Computed values

| formula | space group | functional | result | measured |
|---|---|---|---|---|
| Sc2PtGe | P21/m | r2SCAN | volume 19.1 Å³/atom | - |
| AlInTe3 | Cc | r2SCAN | shear modulus 15 GPa; Young's modulus 36 GPa | - |
| K2GeSi6O15 | P-1 | r2SCAN | density 3.01 g/cm³; energy above competing phases 1 meV/atom; cohesive energy 5.97 eV/atom | - |
| PbSc | I4_1/amd | r2SCAN | formation energy -0.52 eV/atom | - |
| Na5Pb | C2/m | r2SCAN | volume 31.4 Å³/atom | - |
| thorium oxyselenide (ThOSe) | P4/nmm | r2SCAN | electronic permittivity by r2SCAN 7.63 | - |
| tetragonal samarium vanadate | I4_1/amd | r2SCAN | lattice thermal conductivity in its best direction at 300 K by the Boltzmann equation in r2SCAN 10.43 W/(m K) | - |
| Pd2Rh3 | R-3m | r2SCAN+rVV10 | formation energy 0.03 eV/atom | - |
| SnMgCu2Te4 | I-42m | r2SCAN's bands fitted to HSE06's (with spin-orbit coupling) | band gap of the bands used, in HSE06 with spin-orbit coupling 0.73 eV | - |
| Al2BiLaO6 | Imm2 | r2SCAN, for one domain at 0 K | size of the longitudinal piezoelectric coefficient d along c 10.1 pC/N | - |
| Ga2Mn | P-1 | r2SCAN+rVV10 | density 7.20 g/cm³; energy above competing phases 76 meV/atom; cohesive energy 3.29 eV/atom; states at Fermi level 0.46 per eV per atom | - |
| Sc2OSe2 | Pnma | r2SCAN, harmonic | lowest optical phonon at Γ (negative if imaginary) by r2SCAN 36 cm⁻¹; highest phonon at Γ without the LO shift by r2SCAN 531 cm⁻¹; lowest phonon among the waves that double the cell (negative if imaginary) by r2SCAN 24 cm⁻¹; most imaginary phonon (negative, or 0 if there is none) by r2SCAN 0 cm⁻¹; top of the phonon spectrum by r2SCAN 549 cm⁻¹; mean phonon frequency by r2SCAN 231 cm⁻¹ | - |
| KCs2 | I4/mmm | r2SCAN+rVV10 | density 1.64 g/cm³; energy above competing phases -7 meV/atom; cohesive energy 0.83 eV/atom; states at Fermi level 1.10 per eV per atom | - |
| SnCa3Te4 | P4/mmm | HSE06 | calculated least direct gap 1.00 eV | - |
| silver pyrosilicate (Ag6Si2O7) | P2/c | r2SCAN | density 6.72 g/cm³; energy above competing phases 19 meV/atom; cohesive energy 4.37 eV/atom | density = 6.58 g/cm³ (monoclinic, single crystal) |
| TlBH4 | P42/nmc | r2SCAN0 | electronic permittivity 3.28; lowest optical vibration at Γ 26 cm⁻¹; highest vibration at Γ, with the longitudinal shift 2381 cm⁻¹ | - |